GaAlAs2 (space group P-4m2) with 12.5% of the Al atoms replaced by Cd (1.4×10²¹ cm⁻³) (ordered alloy phase, periodic dopants in the neutral charge state, lattice vectors of the r2SCAN-relaxed undoped host) was studied in r2SCAN (remark: not checked against measurements), where its mean stress-free linear lattice strain equals 0.410 %, its lattice strain parallel to c on releasing the cell constraint equals 0.485 %, its in-plane lattice strain (⊥ c) on relaxing the cell equals 0.372 %, its fractional lattice constant change divided by dopant number density equals 2.99 Å³ and its computed lattice-strain contribution to the doping-induced band gap change equals -0.041 eV.
Within r2SCAN, β-Ga2O3 (C2/m) containing Lu_Ga defects at 6.3×10²⁰ cm⁻³ (1.67% of all Ga sites) (periodic array of neutral dopants, site beside 6 O, at the undoped r2SCAN lattice) (remark: not checked against measurements) is found to have a mean stress-free linear lattice strain of 0.214 %, a linear strain along a after variable-cell relaxation of 0.257 %, a free-cell lattice strain along b of 0.254 %, a strain along c* (normal to a and b) with the cell relaxed of 0.130 %, a fractional lattice constant change divided by dopant number density of 3.37 Å³ and a computed lattice-strain contribution to the doping-induced band gap change of -0.050 eV.
Within r2SCAN, SiGe (F-43m) with Cd on 1.56% of the Si sites (3.7×10²⁰ cm⁻³) (ordered alloy, periodic array of neutral dopants, at the undoped r2SCAN lattice) (remark: not checked against measurements) is found to have a mean stress-free linear lattice strain of 0.128 %, a fractional lattice constant change divided by dopant number density of 3.49 Å³ and a computed lattice-strain contribution to the doping-induced band gap change of 0.006 eV.
3C-SiC (F-43m) with Zn on 6.25% of the C sites (3.0×10²¹ cm⁻³) (periodic array of neutral dopants, at the undoped r2SCAN lattice) was studied in r2SCAN (remark: not checked against measurements), where its mean stress-free linear lattice strain equals 1.520 %, its fractional lattice constant change divided by dopant number density equals 5.03 Å³ and its computed lattice-strain contribution to the doping-induced band gap change equals 0.030 eV.
crystalline BAs (F-43m) containing 6.25 C_As impurities per hundred As sites (2.3×10²¹ cm⁻³) (neutral dopants in a periodic supercell, undoped r2SCAN lattice parameters) was studied in r2SCAN (remark: not checked against measurements), where its mean stress-free linear lattice strain equals -1.247 %, its fractional lattice constant change divided by dopant number density equals -5.46 Å³ and its computed lattice-strain contribution to the doping-induced band gap change equals -0.039 eV.
c-SrTiO3:Si (Pm-3m) with Si_Ti on 12.5% of Ti sites, 2.1×10²¹ cm⁻³ (neutral dopants in a periodic supercell, undoped r2SCAN lattice parameters) was studied in r2SCAN (remark: not checked against measurements), where its mean stress-free linear lattice strain equals -0.745 %, its fractional lattice constant change divided by dopant number density equals -3.56 Å³ and its computed lattice-strain contribution to the doping-induced band gap change equals 0.050 eV.
2H-stacked MoS2 (P63/mmc) in which chlorine substitutes for 2.08% of the sulfur atoms (impurity density 7.7×10²⁰ cm⁻³) (bulk layered crystal, periodic array of neutral dopants, at the undoped r2SCAN+rVV10 lattice, site symmetry m) was studied in r2SCAN+rVV10 (remark: not checked against measurements; another form is close in energy, and other methods may prefer it), where its mean stress-free linear lattice strain equals 0.082 %, its lattice strain parallel to c on releasing the cell constraint equals 0.099 %, its in-plane lattice strain (⊥ c) on relaxing the cell equals 0.074 %, its fractional lattice constant change divided by dopant number density equals 1.07 Å³ and its computed lattice-strain contribution to the doping-induced band gap change equals 0.004 eV.
c-SrTiO3:La (Pm-3m) with La_Sr on 12.5% of Sr sites, 2.1×10²¹ cm⁻³ (neutral dopants in a periodic supercell, undoped r2SCAN lattice parameters) was studied in r2SCAN (remark: not checked against measurements; forms that distort the whole host were lower), where its mean stress-free linear lattice strain equals 0.091 %, its fractional lattice constant change divided by dopant number density equals 0.43 Å³ and its computed lattice-strain contribution to the doping-induced band gap change equals -0.006 eV.